We ran PBEsol (partly with r²SCAN force constants) + T-matrix and Boltzmann transport on a C dopant on a Ge site in zinc blende GeSi (F-43m, #216) (ordered model, neutral, 1e20 defects/cm³) (remark: the same calculation in r2SCAN missed its lab check; the real, disordered material conducts heat much less well) and found that its reduction of the lattice thermal conductivity at 300 K is 40 % and its added thermal resistivity at 300 K is 6.1 m K/kW. When an Ag dopant on a Si site in 4H-silicon carbide (4H polytype, hexagonal (h) Si site, neutral, 3 unpaired electrons, 1e20 defects/cm³, averaged over directions) is calculated with HSE06 (partly with r²SCAN force constants) + T-matrix and Boltzmann transport (remark: the same calculation in r2SCAN missed its lab check; leaves out scattering by the defect's spin or reorientation; from a small supercell, whose images affect the defect strongly), the reduction of the lattice thermal conductivity at 300 K is 65 % and the added thermal resistivity at 300 K is 4.0 m K/kW. We ran r²SCAN + T-matrix and Boltzmann transport on a N dopant on an O site in argutite (germania) (charge -1, no free-carrier scattering, 1e20 defects/cm³, averaged over directions) (remark: this method missed its lab check on dopants that give free carriers; the defect's scattering is probably a little low) and found that its reduction of the lattice thermal conductivity at 300 K is 4.1 % and its added thermal resistivity at 300 K is 0.80 m K/kW. We ran r²SCAN + T-matrix and Boltzmann transport on interstitial Na in α-aluminum oxide (charge +1, no free-carrier scattering, 1e20 defects/cm³, averaged over directions) (remark: this method missed its lab check on dopants that give free carriers; the defect's scattering is probably a little low) and found that its reduction of the lattice thermal conductivity at 300 K is 14 % and its added thermal resistivity at 300 K is 4.0 m K/kW. When a Zr dopant on a Ga site in indium gallium zinc oxide (ZnInGaO4) (R3m, #160) (ordered model, charge +1, no free-carrier scattering, 1e20 defects/cm³, averaged over directions) is calculated with HSE06 (partly with r²SCAN force constants) + T-matrix and Boltzmann transport (remark: the same calculation in r2SCAN missed its lab check on dopants that give free carriers; the defect's scattering is probably a little low; the real, disordered material conducts heat much less well; probably a little high, from the phonon mesh), the reduction of the lattice thermal conductivity at 300 K is 5.0 % and the added thermal resistivity at 300 K is 2.1 m K/kW. We ran PBEsol (partly with r²SCAN force constants) + T-matrix and Boltzmann transport on a H dopant on an O site in corundum-type gallium(III) oxide (charge +1, no free-carrier scattering, 1e20 defects/cm³, averaged over directions) (remark: the same calculation in r2SCAN missed its lab check on dopants that give free carriers; the defect's scattering is probably a little low) and found that its reduction of the lattice thermal conductivity at 300 K is 6.5 % and its added thermal resistivity at 300 K is 4.6 m K/kW. When a P dopant on a B site in boron nitride (BN) (F-43m, #216) (charge +2, no free-carrier scattering, 1e20 defects/cm³) is calculated with PBEsol (partly with r²SCAN force constants) + T-matrix and Boltzmann transport (remark: the same calculation in r2SCAN missed its lab check on dopants that give free carriers; the defect's scattering is probably a little low), the reduction of the lattice thermal conductivity at 300 K is 40 % and the added thermal resistivity at 300 K is 0.78 m K/kW. We ran PBEsol (partly with r²SCAN force constants) + T-matrix and Boltzmann transport on O on a lattice site in diamond-cubic germanium (charge -2, O relaxed off the site, like an interstitial beside a vacancy, no free-carrier scattering, 1e20 defects/cm³) (remark: the same calculation in r2SCAN missed its lab check on dopants that give free carriers; rough, as its electronic state depends on the k-points; the host's gap nearly or wholly closes in this functional; rough, as it relaxed to another structure than r2SCAN's; that move may be an artifact of one k-point; rough, as its distortion may be an artifact of one k-point) and found that its reduction of the lattice thermal conductivity at 300 K is 65 % and its added thermal resistivity at 300 K is 38 m K/kW. When interstitial Mg in w-aluminum nitride (charge +2, no free-carrier scattering, 1e20 defects/cm³, averaged over directions) is calculated with PBEsol (partly with r²SCAN force constants) + T-matrix and Boltzmann transport (remark: the same calculation in r2SCAN missed its lab check on dopants that give free carriers; the defect's scattering is probably a little low), the reduction of the lattice thermal conductivity at 300 K is 48 % and the added thermal resistivity at 300 K is 2.9 m K/kW. We ran r²SCAN + T-matrix and Boltzmann transport on interstitial Al in β-silicon nitride (P63/m, #176) (charge +3, no free-carrier scattering, 1e20 defects/cm³, averaged over directions) (remark: this method missed its lab check on dopants that give free carriers; the defect's scattering is probably a little low; this method makes the pure crystal's conductivity far too high; a defect's relative effect may be much too large) and found that its reduction of the lattice thermal conductivity at 300 K is 44 %. We ran HSE06 (partly with r²SCAN force constants) + T-matrix and Boltzmann transport on a Sb dopant on a P site in cubic aluminum phosphide (neutral, 1e20 defects/cm³) (remark: the same calculation in r2SCAN missed its lab check) and found that its reduction of the lattice thermal conductivity at 300 K is 57 % and its added thermal resistivity at 300 K is 13 m K/kW. We ran r²SCAN + T-matrix and Boltzmann transport on a Na dopant on a Ga site in zinc blende gallium phosphide (F-43m, #216) (charge -2, no free-carrier scattering, 1e20 defects/cm³) (remark: this method missed its lab check on dopants that give free carriers; the defect's scattering is probably a little low) and found that its reduction of the lattice thermal conductivity at 300 K is 67 % and its added thermal resistivity at 300 K is 20 m K/kW. When interstitial W in zinc-blende GaAs (F-43m) (neutral, 1e20 defects/cm³) is calculated with HSE06 (partly with r²SCAN force constants) + T-matrix and Boltzmann transport (remark: the same calculation in r2SCAN missed its lab check; from a small supercell, whose images affect the defect strongly), the reduction of the lattice thermal conductivity at 300 K is 59 % and the added thermal resistivity at 300 K is 31 m K/kW. We ran HSE06 (partly with r²SCAN force constants) + T-matrix and Boltzmann transport on interstitial Cu in rock salt magnesium oxide (charge +1, no free-carrier scattering, 1e20 defects/cm³) (remark: the same calculation in r2SCAN missed its lab check on dopants that give free carriers; the defect's scattering is probably a little low; may not be converged in the phonon mesh; rough, as an atom is too loosely held to be harmonic) and found that its reduction of the lattice thermal conductivity at 300 K is 39 % and its added thermal resistivity at 300 K is 11 m K/kW. When interstitial Ni in ZB indium phosphide (neutral, 1e20 defects/cm³) is calculated with r²SCAN + T-matrix and Boltzmann transport (remark: this method missed its lab check), the reduction of the lattice thermal conductivity at 300 K is 69 % and the added thermal resistivity at 300 K is 34 m K/kW. When Ga on In's site in zinc-blende InAs (F-43m) (neutral, 1e20 defects/cm³) is calculated with PBEsol (partly with r²SCAN force constants) + T-matrix and Boltzmann transport (remark: the same calculation in r2SCAN missed its lab check; the host's gap nearly or wholly closes in this functional), the reduction of the lattice thermal conductivity at 300 K is 18 % and the added thermal resistivity at 300 K is 11 m K/kW. We ran HSE06 (partly with r²SCAN force constants) + T-matrix and Boltzmann transport on H on O's site in monoclinic ZrO2 (P21/c) (threefold O site, charge +1, no free-carrier scattering, 1e20 defects/cm³, averaged over directions) (remark: the same calculation in r2SCAN missed its lab check on dopants that give free carriers; the defect's scattering is probably a little low; the host's anharmonic force constants fit less well than usual) and found that its reduction of the lattice thermal conductivity at 300 K is 4.7 % and its added thermal resistivity at 300 K is 4.4 m K/kW. We ran PBEsol (partly with r²SCAN force constants) + T-matrix and Boltzmann transport on a Se dopant on an As site in zinc blende aluminum arsenide (F-43m, #216) (charge +1, no free-carrier scattering, 1e20 defects/cm³) (remark: the same calculation in r2SCAN missed its lab check on dopants that give free carriers; the defect's scattering is probably a little low; the change in the bonds probably reaches beyond the atoms calculated) and found that its reduction of the lattice thermal conductivity at 300 K is 8.4 % and its added thermal resistivity at 300 K is 1.3 m K/kW. When Rh on a lattice site in c-silicon (charge +1, no free-carrier scattering, 1e20 defects/cm³) is calculated with HSE06 (partly with r²SCAN force constants) + T-matrix and Boltzmann transport (remark: the same calculation in r2SCAN missed its lab check on dopants that give free carriers; from a small supercell, whose images affect the defect strongly), the reduction of the lattice thermal conductivity at 300 K is 54 % and the added thermal resistivity at 300 K is 6.8 m K/kW. When Si on Ga's site in wurtzite GaN (P63mc) (charge +1, no free-carrier scattering, 1e20 defects/cm³, averaged over directions) is calculated with HSE06 (partly with r²SCAN force constants) + T-matrix and Boltzmann transport (remark: the same calculation in r2SCAN missed its lab check on dopants that give free carriers; the defect's scattering is probably a little low), the reduction of the lattice thermal conductivity at 300 K is 31 % and the added thermal resistivity at 300 K is 1.9 m K/kW. When Ti on a lattice site in cubic diamond (carbon) (neutral, 1e20 defects/cm³) is calculated with r²SCAN + T-matrix and Boltzmann transport (remark: this method missed its lab check), the reduction of the lattice thermal conductivity at 300 K is 77 % and the added thermal resistivity at 300 K is 1.4 m K/kW. We ran PBEsol (partly with r²SCAN force constants) + T-matrix and Boltzmann transport on an In dopant on a Zn site in B4 zinc oxide (charge +1, no free-carrier scattering, 1e20 defects/cm³, averaged over directions) (remark: the same calculation in r2SCAN missed its lab check on dopants that give free carriers; the defect's scattering is probably a little low) and found that its reduction of the lattice thermal conductivity at 300 K is 23 % and its added thermal resistivity at 300 K is 6.3 m K/kW.